Calculated properties

formula & space group & case & functional & remark & result \\
\hline
RuRh$_4$Al$_5$ (1 1 0) & No. 123 & 6.3 Å slab & HSE06 & - & WF 4.72 eV \\
MoMnFeGa & No. 216 & - & HISS & doubtful & computed VBM–CBM gap 0.39 eV \\
AlB$_2$N$_2$P & No. 119 & - & r²SCAN & - & computed VBM–CBM gap 1.42 eV \\
Ta$_2$NbMo$_3$ & No. 123 & - & PBEsol & - & frequency of the lowest Γ-point optical mode (negative values denote imaginary frequencies) 73.74 cm^-1 \\
ScIn$_2$AlN$_4$ & No. 6 & - & rSCAN & - & V/N 13.8 Å³ per atom \\
Ta$_4$Co$_3$Ir$_3$Al$_6$ & No. 42 & - & PBEsol & - & V/N 14.2 Å³ per atom \\
Ti$_3$Ni$_4$ & No. 148 & Si incorporated on the Ti sublattice (SiTi), substitution level 1/12 & PET-OMat-S (machine-learned potential) & - & ΔE$_{sub}$ -0.43 eV \\
Mg$_5$Ta$_3$N$_8$ & No. 166 & neutral antisite Mg on the Ta sublattice (MgTa), cell size N$_{atoms}$ = 32 & r²SCAN & - & mean outward displacement of first-shell atoms from the defect site 0.066 angstrom; largest displacement of a host atom 0.143 angstrom \\